Computed values

compound; symmetry; method; remark; density of states within about 0.2 eV of the Fermi level [states/eV per atom]
hexagonal GaTe; P6_3/mmc, hexagonal; PBE+D4; doubtful; 0.019